We ran r2SCAN meta-GGA on Rb6(AsF6)F6 [R-3] and found that its ρλ product along the least favorable axis is 232 ×10⁻¹⁶ Ω m² and its spin polarization of the current is -100 %.